Simulation summary

Within r²SCAN, rhombohedral Al1 C1 Fe3 (R-3m) is found to have a magnetic moment per atom of 0.00 Bohr magnetons per atom.

Within r²SCAN, tetragonal Li1 O2 Ti1 (I41/amd) is found to have a magnetic moment per atom of 0.00 Bohr magnetons per atom.

Within r²SCAN, hexagonal Ge6 Mn6 Nb1 (P6/mmm) (remark: the magnetic order is undecided) is found to have a magnetic moment per atom of 0.00 Bohr magnetons per atom.

tetragonal Ce1 Ga6 Ni1 (P4/mmm) was studied in r²SCAN (remark: the magnetic order is undecided), where its magnetic moment per atom equals 0.00 Bohr magnetons per atom.

Within r²SCAN, G-phase Ti6Ni7Al16 is found to have a magnetic moment per atom of 0.00 Bohr magnetons per atom.

Within r²SCAN, orthorhombic Fe2 Ga1 Y1 (Pmma) is found to have a magnetic moment per atom of 1.07 Bohr magnetons per atom.

Within r²SCAN, tetragonal Co1 V8 (I4/mmm) is found to have a magnetic moment per atom of 0.05 Bohr magnetons per atom.

Within r²SCAN, orthorhombic Co1 Mg1 Ni1 (Amm2) is found to have a magnetic moment per atom of 0.66 Bohr magnetons per atom.

CdSbAs (C2) was studied in r2SCAN+rVV10, where its magnetic moment per atom equals 0.00 Bohr magnetons per atom.

Within r²SCAN, orthorhombic Cr5 Si1 (Cmmm) is found to have a magnetic moment per atom of 0.00 Bohr magnetons per atom.

tetragonal Ga2 Ge1 N4 Zn1 (I-42m) was studied in r²SCAN, where its magnetic moment per atom equals 0.00 Bohr magnetons per atom.

Within r2SCAN+U, monoclinic FeNbO4 (ferric niobate) (C2/m) is found to have a magnetic moment per atom of 0.00 Bohr magnetons per atom.

PbAc2I2 (R-3m) was studied in r2SCAN+rVV10, where its magnetic moment per atom equals 0.00 Bohr magnetons per atom.

triclinic Bi6 Ca1 O20 V4 (P-1) was studied in HSE, where its magnetic moment per atom equals 0.00 Bohr magnetons per atom.

ZrTiAl (P63/mmc) was studied in r²SCAN, where its magnetic moment per atom equals 0.00 Bohr magnetons per atom.

Within r²SCAN, orthorhombic Sb1 Sc6 Se4 (Cmcm) (remark: the magnetic order is undecided) is found to have a magnetic moment per atom of 0.00 Bohr magnetons per atom.